We ran r²SCAN+U on ferropseudobrookite (Ti$_{2}$FeO$_{5}$) (temperature: 166) and found that its four-phonon scattering fraction for heat-carrying modes at 166 K from the Boltzmann transport equation with r2SCAN+U is 4.5 % and its Λ$_{50}$ (r2SCAN+U phonon BTE, 166 K) is 139.1 nm.